crystal & symmetry & functional & magnitude of the N quadrupole coupling constant [MHz] & maximum nitrogen nuclear quadrupole resonance (NQR) frequency [MHz] & electric field gradient Vzz at S [×10²¹ V/m²] & electric field gradient asymmetry η at the sulfur nucleus & magnitude of the S quadrupole coupling constant [MHz] & maximum sulfur nuclear quadrupole resonance (NQR) frequency [MHz] \\
\hline
C7H9NOS & P21/c & r2SCAN+rVV10 & 3.92 & 3.50 & -21.2 & 0.25 & 35.5 & 18.0 \\